orthorhombic LaSbTe3 in #62 by r2SCAN+rVV10 → atomic volume 31.9 Å3/atom
tetragonal MnSiO4 in #109 by DFT-r2SCAN → atomic volume 8.5 Å3/atom
ScAl3O6 in Pna21 by DFT-r2SCAN → atomic volume 9.8 Å3/atom
trigonal Y2SbS3 in #164 by r2SCAN+rVV10 → atomic volume 27.1 Å3/atom